Simulation summary

tetragonal Zr3Ge2O10 in I41/a / HSE06 / calculated least direct gap: 5.98 eV
monoclinic Ga2Al4O9 in C2/m / HSE06 / calculated band gap: 5.55 eV
GaAlSiS4 in I-4 / r2SCAN / volume: 24.5 Å³/atom
AgV4S8 in Cm / r2SCAN / net moment: 0.38 μB/atom
hexagonal Ni6GeP2(11-22) in P-62c, without spin polarization / r2SCAN / surface energy: 1.22 J/m2
orthorhombic Cs12Ag5BiAuTa5Te20Se4(001) in F222 / r2SCAN / surface energy: 0.06 J/m2
trigonal NaFe12Sb6 in P-31m / r2SCAN / calculated band gap: 0.00 eV
Al2TaSe4 in P-3m1 / a learned potential, on a structure that the potential relaxed and DFT didn't / volume by a learned potential, on a structure that it relaxed and DFT didn't: 22.22 Å³ per atom / formation energy by a learned potential, on a structure that it relaxed and DFT didn't: -0.770 eV per atom / energy above rivals by a learned potential, on a structure that it relaxed and DFT didn't: 219 meV per atom